Calculated properties

## HfPd2 (I4/mmm), Au substituting for Pd, 1 in 18
MACE-MPA-0 (machine-learned potential) results
ΔE_sub: 0.0 eV

## Ge2AsP (Cm), sheet, 1 layer
PBE+D3 results
remark: doubtful
CBM depth below vacuum: 3.7 eV